{"compound": "orthorhombic TaZr₂", "space_group": "Cmmm, no. 65", "method": "r²SCAN+D3(BJ)", "volume [Å³ per atom]": 21}